DFT results

a monoclinic In$_2$Al$_2$BP$_5$(010) slab [Cm, #8] (d$_{slab}$ = 3.8 Å) was studied in LDA (remark: doubtful: it includes the strain energy of another functional's geometry), where its surface energy per unit area equals 0.7 J/m^2.
Within r²SCAN, the (100) surface of TiMoSi2 [Pmn21] (4.0 Å film) is found to have a WF of 4.4 eV.
Within r2SCAN+D3(BJ), monoclinic ZrHfSe$_4$ [P2/c, #13] is found to have a cell length a of 6.184 angstrom, a b lattice parameter of 7.533 angstrom, a unit-cell edge length c of 6.518 angstrom, a volumetric mass density of 6.404 g/cc, an avg. NN distance r$_{NN}$ of 2.667 angstrom and a β (conventional cell) of 90.02 deg.
Within LDA, a rhombohedral NiMnS$_2$(10$\bar{1}$0) slab [R$\bar{3}$m, #166] (d$_{slab}$ = 4.8 Å) is found to have a net magnetic moment μ of 0.4 Bohr magnetons per atom.
A neutral H interstitial in Cu2Cd5 [P63/mmc] (28-atom cell) was studied in PBE, where its density of states N(E) averaged over approximately E$_F$ ± 0.4 eV equals 0.238 states/eV per atom.
Within LDA, Cu2Ni3Sn2 [C2/m] (remark: doubtful: it includes the strain energy of another functional's geometry) is found to have a ΔE$_f$ of 0.2 eV/atom.
A (111) slab of cubic nickel (Ni) [Fm$\bar{3}$m, #225] (d$_{slab}$ = 4.1 Å) was studied in PBEsol, where its density of states N(E) averaged over approximately E$_F$ ± 0.2 eV equals 2.000 states/eV per atom, its electron spin polarization in an energy window around E$_F$ equals -81.27 % and its largest on-site spin moment equals 0.708 Bohr magnetons.
Within PBEsol, a neutral S vacancy (site 1 of 2) in a sheet of W4S3O5 (36-atom cell) (remark: doubtful) is found to have a conduction band minimum below the vacuum level of 4.4 eV.
Within LDA, trigonal AlGa$_2$AsSb$_2$ [P3m1, #156] (remark: doubtful: it includes the strain energy of another functional's geometry) is found to have a ΔE$_f$ of -0.2 eV/atom.
Within SevenNet-0 (machine-learned potential), monoclinic Mg$_4$CdO$_5$ [Cm, #8] is found to have a B$_0$ of 108 GPa.
tetragonal InRuZrMg [P4mm, #99] was studied in PET-OMat-S (machine-learned potential), where its V/N equals 19 A^3/atom.
Within PBEsol, an orthorhombic SnSi$_3$(010) slab [Fmm2, #42] (film thickness: 4.8 Å, termination: H) (remark: doubtful: it includes the strain energy of another functional's geometry) is found to have a surface energy γ relative to the bulk crystal and gas-phase H$_2$ of 0.311 J/m^2.
Within WC, a neutral tin-on-zinc antisite defect in rhombohedral Sn$_2$ZnMgO$_6$ [R3, #146] (40-atom cell, chemical potentials of the pure elements) (remark: doubtful: it includes the strain energy of another functional's geometry) is found to have a formation enthalpy of 1.6 eV.
Within rev-vdW-DF2, iodine at the tellurium position (site 2 of 3) in trigonal W$_2$SeTe$_3$ [P3m1, #156] (sublattice concentration 1/12) is found to have a substitution energy E$_{sub}$ of 1.0 eV.
Neutral interstitial rubidium in tetragonal rubidium hydride (RbH) [I4/mmm, #139] (biaxially strained by -2% in the (001) plane, cell of 32 atoms) was studied in PBE+D3 (remark: doubtful), where its total magnetization of the cell equals 0.000 Bohr magnetons and its largest on-site spin moment equals 0.000 Bohr magnetons.
Within PBEsol, monoclinic AlCuCo$_2$ [C2/c, #15] is found to have a calculated bandgap of 0.0 eV.
Within PBEsol, a Pt2Mo-type Ni$_2$V(110) slab (d$_{slab}$ = 10.3 Å) is found to have a density of states N(E) averaged over approximately E$_F$ ± 0.2 eV of 0.986 states/eV per atom.
Within LDA, a neutral C vacancy (site 3 of 5) in SnSi4C5 [Cm] (30-atom cell) is found to have a mean outward relaxation of the nearest neighbours around the defect of 0.012 angstrom and a greatest distance moved by any host atom of 0.094 angstrom.
Mg2CoZnO4 [Pmm2] was studied in PBE, where its largest on-site spin moment equals 2.529 Bohr magnetons.
cubic Co$_4$NbTa [F$\bar{4}$3m, #216] was studied in PBEsol (remark: doubtful), where its largest on-site spin moment equals 0.191 Bohr magnetons.
trigonal Sc$_2$Ge$_2$Se$_2$S$_3$ [P3m1, #156] was studied in HSE06, where its calculated bandgap equals 1.4 eV.
A 2D sheet of tetragonal Bi$_2$OS$_2$ [P4/nmm, #129] (1 monolayer) was studied in PBE+D3(BJ), where its conduction band minimum below the vacuum level equals 4.1 eV.
a rhombohedral NiTiSi$_4$(11$\bar{2}$0) slab [R$\bar{3}$m, #166] (d$_{slab}$ = 5.5 Å) was studied in LDA, where its WF equals 4.8 eV.
Within LDA, V substituting for Sn in SnGeO4 [Cmmm] (1 in 4) is found to have a total magnetization of the cell of 1 Bohr magnetons and a largest on-site spin moment of 1.072 Bohr magnetons.